At the r²SCAN level, BrClCs2F12 (space group R-3) shows a ΔH_mix relative to CsClF6 (R-3) and CsBrF6 (R-3) of 0.433 meV atom⁻¹.